Simulation summary

rearranged form of α-cristobalite SiO2(101) with NH2, after replacing 0.6 NH2 per nm² by Cl, reaction NH2(surface) + 1/2 Cl2(g) → Cl(surface) + 1/2 N2(g) + H2(g), 1.63 nm² supercell by RPBE//r2SCAN+rVV10 (remark: not checked against measurements; the surface is metastable, as it has a lower form) → coverage-averaged reaction energy, 0 → this coverage -0.41 eV
Ir2Si (space group Pnma), r2SCAN structure, axes b < a < c by LAK → specific Sharvin conductance, (001) plane 0.339 ×10¹⁵ S/m², specific Sharvin conductance, (100) plane 0.449 ×10¹⁵ S/m², specific Sharvin conductance, (010) plane 0.445 ×10¹⁵ S/m², specific Sharvin conductance, (110) plane 0.446 ×10¹⁵ S/m², specific Sharvin conductance, (101) plane 0.409 ×10¹⁵ S/m², specific Sharvin conductance, (011) plane 0.434 ×10¹⁵ S/m²
Ni5Ge3 (space group C2/c), r2SCAN structure, axes c < b < a by hybrid DFT (HSE06) → v_F (Fermi-surface average) 5.04 ×10⁵ m/s
distorted cubic TaN(100), bare, with adsorbed H2O, coverage 0.65 per nm², reacted: split into OH (on Ta) and H (on N), 1 O-H bond opened by RPBE (remark: the same calculation in r2SCAN+rVV10 missed its lab check; the thin slab distorts; the surface is metastable, as it has a lower form; other products may be lower) → reactive adsorption energy from the gas (negative if exothermic) -2.78 eV
diamond (C), vacancy–O complex (V_C–O_C), charge -1, spin 3/2, about Cs symmetry, nucleus: C with 4 C at 1.53 to 1.55 Å, 6.6 Å from the atom with the most spin by DD-PBE0 on HSE06 geometries (remark: the ground state is unsure) → isotropic HFCC for ¹³C 9.94 MHz, b(¹³C) (where A∥ = a + 2b) 1.28 MHz, Voronoi spin population of the atom 0.030 electrons
D022 Al3Ti(112) with 16.4 O atoms per nm², deposited at random and annealed, sample-averaged (N = 2), 110 Å² surface area per cell by DFT (r2SCAN) → average Al-O bonding distance, added atoms to substrate atoms 1.81 Å, average Ti-O bonding distance, added atoms to substrate atoms 1.98 Å
amorphous In-Zn oxide (In:Zn = 1:1), In atom (neighbours O at 2.05, 2.09, 2.14, 2.18 and 2.32 Å; nearest metal Zn at 2.99 Å; 2.54 Å from the defect) at an O vacancy (charge +2; the missing O was bonded to 3 In and 1 Zn; nearest metals Zn at 2.1 Å, In at 2.2 Å, In at 2.5 Å, In at 2.7 Å and Zn at 3.4 Å) by HSE06 on r2SCAN geometries (remark: such values missed their lab check, which had only other elements; a learned potential made the glass) → ¹¹⁵In quadrupolar coupling constant C_Q -276 MHz, η (EFG) 0.70
baddeleyite (ZrO2), substitutional Nb impurity at the Zr site by DFT (r2SCAN) (remark: the spin is unsure) → unpaired-spin count for q = +1 0.0, unpaired-spin count for q = 0 1, unpaired-spin count for q = -1 2, μ_Nb in the PAW sphere at defect charge state q = 0 0.72 μB, μ_Nb in the PAW sphere at defect charge state q = -1 1.32 μB
gaseous triethoxyarsine (As(OEt)3), As atom (bonded to 3 O), free molecule by r2SCAN+rVV10 → smallest bond length d(As–O) 1.76 Å, maximum As–O bond length 1.80 Å
amorphous InGaZnO4 of low density (5.53 g/cm³), Zn atom (bonded to 4 O; to 5 O without the defect; 3.61 Å from the defect) at interstitial H (charge -1; as a hydroxyl; nearest metals Ga at 2.4 Å, In at 2.6 Å, In at 2.8 Å, Ga at 2.8 Å and In at 2.8 Å) by LAK on r2SCAN geometries (remark: such values missed their lab check; a learned potential made the glass; the structure isn't a minimum in HSE06; metals trap two of the electrons, and in HSE06 such forms are almost never as stable as charge +1; includes a lasting rearrangement of the glass) → nuclear quadrupole coupling constant C_Q of ⁶⁷Zn 12.8 MHz
O_i defect in amorphous Ga-Zn oxide, cation ratio Ga:Zn = 5:1, Fermi level at the CBM, chemical potential set by ½O2, site forming a peroxide-type O–O dimer in the 0 charge state, with Ga neighbors at 1.94 and 2.03 Å from one atom and 1.91 and 2.08 Å from the other by hybrid DFT (HSE06) (remark: a learned potential made the glass; not checked against measurements, and a related check on crystals missed; a single hole may be bound too weakly; one site in one model; a lower form of another sort isn't counted) → formation energy in charge state -1 -0.11 eV
clean Ru(0001), surface Ru atom (bonded to 9 Ru, and to C of the adsorbate; level with the adsorbate-free surface's top heavy atom; one of 2 alike) beside intact adsorbed hexafluorobutadiene, adsorbed at an areal density of 0.99/nm² by r2SCAN on r2SCAN+rVV10 geometries → net Bader charge of the ruthenium atom in the ground state 0.10 e, net Bader charge of the core-ionized ruthenium atom, core-hole charge included -0.21 e
AsH3 adsorbed on bare W(110), coverage 0.88 per nm², intact by RPBE (remark: the same calculation in r2SCAN+rVV10 missed its lab check; at best metastable, as a reacted form is lower in r2SCAN+rVV10) → E_ads (negative for stable adsorption) -0.64 eV
Si dangling bond (backed by two Si and one O) with added OH near the interface of Al2O3 on Si(001), at a depth of 0.6 Å in Si, measured from interface 2 between its lower (001) face and Al2O3 by DFT (r2SCAN) (remark: one site in one model; the site was built around H, so may be tight; a lower structure may be missing; the passivant also bonds to other atoms; not checked against measurements) → passivation reaction energy (negative if exothermic) exchanging atoms with O2 molecules and H2 molecules (Fermi level at mid-gap of Si) -4.67 eV, energy change on passivation by H2O, giving off 1/2 H2, with the Fermi level at the centre of the silicon band gap (negative if energy is released) -2.19 eV
wurtzite CdS (space group P63mc), substitutional Sn impurity at the S site by hybrid DFT (HSE06) → (0/−1) CTL above the VBM 1.92 eV, (0/−1) CTL below the CBM 0.31 eV
AlN (wurtzite), Mg content 16.7% and Ti content 16.7% of cation sites, (0001) film, 0% biaxial strain, one Al32Mg8Ti8N48 SQS by DFT-LDA (remark: not checked against measurements) → √(C_33^D/ρ) 9.12 km s⁻¹
polar o-phase (Pca21) HfO2 (110) film with 12 layers of metal ions and vacuum on both sides, c as the polar axis, unpassivated by PBEsol on r2SCAN+rVV10 geometries (remark: not checked against measurements) → surface energy σ (mean of both faces) 1.69 J/m2, excess energy over the monoclinic bulk crystal (space group P21/c) 379.7 meV per cation, parent-crystal ΔE vs. bulk monoclinic (P21/c) 60.0 meV per cation, abs(E_vac(top face) − E_vac(bottom face)) 0.01 eV
aqueous [Ti(H3SiO4)(OH)3(H2O)2], distorted octahedral, singlet, ligand bound by 1 O, protonated at O ×3; ligand, in any protonation state: silicate by B3LYP-D4/C-PCM with no outer waters → distance from the most positive H to its bonded O atom 0.971 Å, E_ZPE 358.0 kJ/mol, Ti coordination number 6
vapor-phase ligand metathesis of NbF5 with SiCl4 giving NbClF4 and SiCl3F by ωB97X-D3(BJ) → ΔS_rxn at 298 K and 1 bar 19.2 J/(mol K), zero-point vibrational energy contribution to the heat of reaction 1.0 kJ/mol
a-Ga2O3, O atom (bonded to 3 Ga; 3.75 Å from the defect) at interstitial H (charge -1; as H on metal; nearest metals Ga at 1.6 Å, Ga at 2.1 Å, Ga at 2.8 Å, Ga at 2.8 Å and Ga at 3.5 Å) by DFT (r2SCAN) (remark: not checked against measurements; a learned potential made the glass; usually not the lowest form at this charge; without the cell's charged background, about 0.2 eV higher per unit of positive charge; with the core hole its sign may differ) → O 1s BE shift (initial state only) vs. mean O BE of the defect-free film -0.55 eV, O 1s BE shift (initial state only, same atom, defective minus pristine) 0.04 eV
Si32C16O48H32 supercell representing OSG (SiCOH) with one CH2 bridge per three oxygen bridges, reaction Si-C + NH3 → Si-NH2 + H-C of one molecule with one Si-C bond, attack on Si bonded to 2 O and 2 C, cleaving one typical 1.87 Å bond to C that carries 2 H and 2 Si, at 109°, 110° and 111° to that bond by r2SCAN+rVV10 (remark: not checked against measurements; the glass is a bond-switching model) → relative energy ΔE of the reactant complex (free gas + empty glass = 0) -0.42 eV
gaseous CHClBr2⁻, doublet, in loosely held pieces, anion of: dibromochloromethane by ωB97X-D3(BJ) → carbon–hydrogen distance 1.098 Å, carbon–chlorine distance 1.702 Å, shortest d(C–Br) 1.865 Å
c-CCHCH2CHCHCH/Co(0001) by rev-vdW-DF2 (remark: this method missed its lab check) → formation energy referenced to gas-phase CH4 and H2 5.79 eV
gaseous YCl3, name: yttrium trichloride by ωB97M-V without VV10//ωB97X-D3(BJ) (remark: not checked against measurements) → rotationally averaged electronic polarisability in the static limit 11.7 Å³
polar orthorhombic (Pca21) ZrO2 with Ba on 6.25% of the cation sites and W on 6.25% of the cation sites, 0 GPa, Zr28Ba2W2O64 quasirandom supercell, single configuration by DFT (PBEsol) (remark: linear only in small fields; functionals disagree widely) → direction-averaged clamped-strain static permittivity 34.5, static relative permittivity ε_r along the long axis a at constant strain 26.2, κ along b (static, fixed strain) 37.2, polar-axis (c) static dielectric constant, strain-clamped 40.1
dissociation of an isolated WOF molecule into WO and F⁻ upon capture of a free electron by CCSD(T)//ωB97X-D3(BJ) (remark: not checked against measurements; a ground state's spin is unsure) → thermochemical threshold at 0 K 2.39 eV
Mo(CH3NCH2)(N(CH3)2)3 adsorbed on Si-terminated tetragonal MoSi2(112) by optB88-vdW//rev-vdW-DF2 (remark: the same calculation in rev-vdW-DF2 missed its lab check) → E_form using solid Mo and CH4, NH3 and H2 gases as references 5.80 eV
gaseous GeHEt⁺, doublet, cation of: ethylhydridogermanium by ωB97X-D3(BJ) → distance between the central Ge atom and a coordinating H atom 1.554 Å, distance between the central Ge atom and a coordinating C atom 1.949 Å, angle between the Ge–C and Ge–H bonds 116 °
dissociative electron ionisation of an isolated SnHI2 molecule into SnHI⁺, atomic iodine and 2 outgoing electrons by B2GP-PLYP-D3(BJ)//ωB97X-D3(BJ) (remark: not checked against measurements) → thermochemical threshold at 0 K 10.04 eV
the gas-phase reaction TeH(NiPr2) → TeH + NiPr2 by CCSD(T)//PBE0-D3(BJ) (remark: not checked against measurements; spin-orbit coupling is treated only roughly) → bond dissociation enthalpy (BDE) at 298 K 164.0 kJ/mol
aqueous conversion of [Se(OH)3]⁺ (trigonal pyramidal, singlet) to [Se(OH)3(H2O)]⁺ (seesaw, singlet), mass-balanced with liquid-phase water by LC-ωPBE-D3(BJ)/SMD//B3LYP-D4 with no outer waters (remark: not checked against measurements) → standard Gibbs energy change (ΔG°, 25 °C) 9.0 kJ/mol
vacancy of S beside a vacancy of S across the layer in free-standing monolayer SnS (puckered) by rev-vdW-DF2 (remark: not checked against measurements) → neutral-defect formation energy with μ_S from α-S 3.95 eV, neutral-state formation energy at the Sn-rich chemical potential limit 2.28 eV, neutral-state formation energy at the S-rich chemical potential limit 3.95 eV